With DFT-r2SCAN, we obtain for cubic HfOZr₃(1 1 1) (No. 221) (outermost layer a half layer of O, subsurface HfZr₃) a tensile surface stress averaged over directions of 0.9 N/m.

Calculations on interstitial In in MgIn2S4 (Fd-3m) with r2SCAN with HSE06 band edges (remark: further charges may be stable) yield a transition level above valence band (+3/+2) of 1.43 eV, a transition level below conduction band (+3/+2) of 1.32 eV, a transition level above valence band (+2/+1) of 1.57 eV, a transition level below conduction band (+2/+1) of 1.18 eV, a transition level above valence band (+1/0) of 2.70 eV and a transition level below conduction band (+1/0) of 0.05 eV.

Calculations on a neutral lanthanum vacancy defect in tetragonal AlLaO₃ (No. 140) (La-rich) with DFT-r2SCAN yield a unrelaxed formation energy of 14.87 eV.

Calculations on substitutional zinc on the aluminum site adjacent to an interstitial hydrogen atom in wurtzite AlN (No. 186) with DFT-r2SCAN yield a transition level above valence band (+1/0) of -0.16 eV and a transition level above valence band (0/-2) of 3.48 eV.

Calculations on tetragonal C₂NbTi(1 0 0) (No. 123) (outermost layer a half layer of NbC, subsurface TiC) with DFT-r2SCAN yield an outer atoms move out from slab middle (Nb) of -0.24 Å and an outer atoms move out from slab middle (C) of -0.13 Å.

With r2SCAN with HSE06 band edges, we obtain for a zinc vacancy defect in tetragonal N₂Sr₂Zn (No. 139) (in the growth that favours it most) a formation energy with Fermi level at valence band top (charge +4) of -0.45 eV, a formation energy with Fermi level at valence band top (charge +3) of -0.72 eV, a formation energy with Fermi level at valence band top (charge +2) of -0.48 eV, a formation energy with Fermi level at valence band top (charge +1) of 0.43 eV, a formation energy with Fermi level at valence band top (charge -1) of 4.01 eV and a formation energy with Fermi level at valence band top (charge -2) of 5.16 eV.

With DFT-r2SCAN, we obtain for the (111) surface of CuGa2S4 (P-42m) (ending in CuGa2 over 3 S and, on the other side, ending in S over 3 S) a mean surface energy of 0.38 J/m² and a mean tensile surface stress averaged over directions of 0.0 N/m.

Calculations on a phosphorus antisite on the indium site in luzonite-type Ga₃InP₄ (in the growth that favours it most) with r2SCAN with HSE06 band edges yield a formation energy with Fermi level at valence band top (charge +2) of -0.43 eV, a formation energy with Fermi level at valence band top (charge +1) of 0.70 eV, a formation energy with Fermi level at valence band top (charge 0) of 1.96 eV, a formation energy with Fermi level at valence band top (charge -1) of 3.85 eV and a formation energy with Fermi level at valence band top (charge -2) of 6.11 eV.

With DFT-HSE06, we obtain for substitutional antimony on the silicon site adjacent to an interstitial hydrogen atom in zincblende GeSi (an ordered alloy) (remark: Sb_Si–H_i can rearrange into a lower defect) a binding energy (positive if they attract) (Sb_Si(+1) + H_i(+1) → Sb_Si–H_i(+2)) of -0.41 eV.

Calculations on S vacancy in BiGaIr2S6 (P21/m) (site 2e at 0.05 0.25 0.8, in the growth that favours it most) with r2SCAN with HSE06 band edges (remark: further charges may be stable) yield a formation energy with Fermi level at valence band top (charge +1) of 1.23 eV, a formation energy with Fermi level at valence band top (charge 0) of 1.11 eV and a formation energy with Fermi level at valence band top (charge -2) of 2.91 eV.

Calculations on a neutral rhodium vacancy defect in monoclinic C₁₂Rh₅Y₈ (No. 12) (site 4i at 0.12 0 0.13, Rh-rich) with DFT-r2SCAN yield a unrelaxed formation energy of 1.59 eV and a change of net moment of 0.0 μB.

Calculations on orthorhombic HfN₄Ti₃(1 1 0) (No. 65) (outermost layer a half layer of Ti, subsurface 2 N) with DFT-r2SCAN yield a tensile surface stress averaged over directions of -1.1 N/m.